DFT results

| Formula | Symmetry | Method | Remark | Result |
|---|---|---|---|---|
| MgThN2 | P3m1 | hybrid DFT (HSE06) | - | calculated direct band gap 3.30 eV |
| CrCoP | Pnma | DFT (r2SCAN) | - | atomic volume 11 Å³ per atom |
| Zr2TiO6 | P21/c | DFT (r2SCAN) | - | calculated E_gap 3.0 eV |
| Li2Fe3Pd3Al8 | Pm-3m | DFT (PBEsol) | - | shear modulus G 76 GPa; Young's modulus 192 GPa |
| Y2MgO4 | P-3m1 | DFT (r2SCAN) | - | enthalpy of formation -3.5 eV per atom |
| Lu2IrO5 | C2/m | DFT (r2SCAN) | the magnetic order is undecided | largest site-resolved magnetic moment 0.52 μ_B; magnetization 0.11 T; modulus of the electron spin polarization P(EF) 100 %; lowest energy among non-FM spin configurations, referenced to FM 0.2 meV per magnetic atom |
| Be15Al4O21 | Cm | G0W0 with the Bethe-Salpeter equation (from r2SCAN) | - | calculated optical bandgap at the G0W0/BSE level 9.84 eV; calculated exciton binding energy Eb accounted for in the optical band gap 0.74 eV |
| Ba2CuNbO6 | Fm-3m | hybrid DFT (HSE06) | - | largest site-resolved magnetic moment 1.10 μ_B; magnetization 0.00 T; lowest energy among non-FM spin configurations, referenced to FM -57 meV per magnetic atom |
| YPdRuO5 | P21/m | DFT (r2SCAN) | - | net magnetic moment μ 0.0 μB/atom |
| Zr3Os3AlSi2 | P-62m | DFT (r2SCAN) | - | net magnetic moment μ 0.0 μB/atom |
| LiF | - | DFT (r2SCAN) | - | net magnetic moment μ 0.0 μB/atom |
| NbFeSb half-Heusler | - | DFT (r2SCAN) | - | atomic volume 17 Å³ per atom |
| AgSnTe2 | R-3m | r2SCAN+rVV10 | - | atomic volume 27 Å³ per atom |
| HgCdGeSiP4 | I-4 | r2SCAN+rVV10 | - | atomic volume 22 Å³ per atom |
| NaSr2CrF8 | P21/c | r2SCAN+U | - | D_calc 4.03 g/cm3; E_hull (compound itself excluded from the hull) -6 meV/atom |
| XeBr2 | P21/c | r2SCAN+rVV10 | - | D_calc 3.85 g/cm3; cohesive energy Ec 1.04 eV per atom |
| ThZr3Pt4 | Cm | DFT (r2SCAN) | - | enthalpy of formation -1.2 eV per atom |
| Hf12W3Ir49 | Fm-3m | DFT (r2SCAN) | - | shear modulus G 192 GPa; Young's modulus 478 GPa |
| Sc2Be3C3 | P63/mmc | DFT (r2SCAN) | - | shear modulus G 161 GPa; Young's modulus 371 GPa |
| BaMn2Cr2F12 | R3m | DFT (r2SCAN) | the magnetic order is undecided | largest site-resolved magnetic moment 4.11 μ_B; magnetization 0.72 T; lowest energy among non-FM spin configurations, referenced to FM 0.0 meV per magnetic atom |
| Y3WN5 | C2/m | DFT (r2SCAN) | - | atomic volume 14 Å³ per atom |
| La2Er2Mg2InAl | P4mm | DFT (r2SCAN) | - | D_calc 6.09 g/cm3; E_hull (compound itself excluded from the hull) 22 meV/atom; DOS(EF) 0.67 per eV per atom |
| LiTi2Co2Rh4Sn3 | P-3m1 | DFT (r2SCAN) | - | atomic volume 15 Å³ per atom |
| CsCr3Se4 | P6/mmm | DFT (r2SCAN) | - | D_calc 4.15 g/cm3; E_hull (compound itself excluded from the hull) 150 meV/atom; cohesive energy Ec 3.45 eV per atom; DOS(EF) 0.38 per eV per atom |
| (100)-oriented AgInSn2As4 surface | I-4 | r2SCAN+rVV10 | - | ionization potential 5.0 eV |
| MgSc2TaS6 | Imma | DFT (r2SCAN) | - | enthalpy of formation -1.8 eV per atom |
| Sc3MoN5 | P1 | DFT (r2SCAN) | - | calculated direct band gap 1.81 eV |
| B5C2 | C2/c | hybrid DFT (HSE06) | - | calculated E_gap 4.0 eV |
| CaLaCo2Ru2 | Imm2 | DFT (PBEsol) | - | enthalpy of formation 0.0 eV per atom |
| BaBi2O5 | Cmcm | DFT (r2SCAN) | - | net magnetic moment μ 0.0 μB/atom |
| Bi2CuCoO6 | P-1 | r2SCAN+U+rVV10 | - | D_calc 8.52 g/cm3; E_hull (compound itself excluded from the hull) 87 meV/atom |
| RuO(NO3)2 | P-421m | r2SCAN+rVV10 | - | atomic volume 12 Å³ per atom |